Q: What does r2SCAN+SOC give for intermetallic PtAu2 [No. 12]?
A: The calculated band gap is 0.0 eV.

Q: What does DD-r2SCANH give for barium lead tin sulfide (Ba3Pb2SnS6) [No. 5]?
A: The calculated band gap is 2.9 eV.

Task: estimate the DFT-r2SCAN result for cesium indium scandium sulfide (Cs2InScS4) [No. 164] (with the lattice vectors of Rb2InScS4).
Answer: calculated band gap 2.2 eV

Task: estimate the HISS result for niobium tungsten boride (NbW2B6) [No. 166].
Answer: calculated band gap 0.0 eV

Task: estimate the optB88-vdW result for Br1 Cl5 Sr3 [No. 38].
Answer: calculated band gap 4.7 eV

Task: estimate the DFT-HSE06 result for At1 Au1 [No. 216].
Answer: calculated band gap 0.0 eV

Task: estimate the PBE0 result for Bi2 O2 Se1 [No. 139] (under 2.5 GPa).
Answer: calculated band gap 1.9 eV

Task: estimate the DFT-HSE06 result for Ge1 O8 Sn3 [No. 115] (under biaxial strain of -1% in the (110) plane).
Answer: calculated band gap 2.9 eV